crystal  symmetry  case  theory  remark  result  measured
C10MgSi10  R3m, rhombohedral  -  DFT-HSE06  -  E_form -0.24 eV/atom  -
CsHf2O6Y  P2/m, monoclinic  -  r2SCAN0  -  calculated minimum direct band gap 5.63 eV; theoretical density 6.06 g/cm3; formation energy with respect to competing phases 65 meV/atom  -
Ag3BO3  R-3c, rhombohedral  -  DFT-HSE06  -  calculated minimum direct band gap 2.27 eV; theoretical density 6.42 g/cm3; formation energy with respect to competing phases 9 meV/atom  -
GaMo4S4Se4  F-43m, cubic  -  DFT-r2SCAN  -  theoretical density 5.76 g/cm3; formation energy with respect to competing phases -22 meV/atom; cohesive energy 4.48 eV/atom  -
O5Sc2Ti  Cmc2_1, orthorhombic  -  DFT-r2SCAN  -  theoretical density 3.63 g/cm3; formation energy with respect to competing phases -6 meV/atom; cohesive energy 7.02 eV/atom  -
RbSbSr  P4/nmm, tetragonal  -  DFT-r2SCAN  -  V/N 46.1 Å3/atom  -
CaGe4Se5  P1, triclinic  -  r2SCAN+rVV10  -  bulk modulus B 38 GPa  -
DySb3Se6  P2_1/m, monoclinic  -  r2SCAN with the gap of HSE06, with independent particles  -  extinction coefficient k of the film at 365 nm 2.84; film refractive index at 365 nm 3.49  -
Cl3InNb  R-3, rhombohedral  -  r2SCAN+rVV10  -  theoretical density 4.12 g/cm3; formation energy with respect to competing phases 51 meV/atom; cohesive energy 3.97 eV/atom  -
CdInGaSnP4  I-4  temperature: 300  Boltzmann equation in r2SCAN+rVV10  -  average κ_lat (r2SCAN+vdW, 300 K) 24.2 W/mK; lowest principal lattice thermal conductivity at 300 K from the phonon Boltzmann equation with r2SCAN force constants 22.90 W/mK; ratio of largest to smallest principal lattice thermal conductivity at 300 K from the phonon Boltzmann equation at the r²SCAN level 1.08  -
orthorhombic-II HfO2  -  -  DFT-HSE06  -  lattice thermal conductivity along the most conductive direction at 300 K from the Boltzmann transport equation with HSE06 8.17 W/mK  -
Al3Be2Mn2Rh5Se16(111)  P2/m, monoclinic  -  DFT-r2SCAN  may be polar  surface formation energy 0.78 J m-2  -
orange HgI2  P42/nmc  -  r2SCAN+rVV10  -  elastic shear modulus 6 GPa; Young modulus 15 GPa  HgI2 (tetragonal, P42/nmc): shear modulus = 5.85 GPa (293 K, Hill average of single-crystal elastic constants, ultrasonic pulse)
Al2N4SiZn  P2_1, monoclinic  -  DD-r2SCANH with spin-orbit coupling  -  DD-r²SCANH direct–fundamental gap difference E_g,dir − E_g 0.02 eV  -
Fe4P4RbSr  P4/mmm, tetragonal  -  DFT-r2SCAN  -  net spin moment 0.00 μB per atom  -
K3Na3Ni4O8  P1  -  DFT-r2SCAN  -  V/N 14.9 Å3/atom  -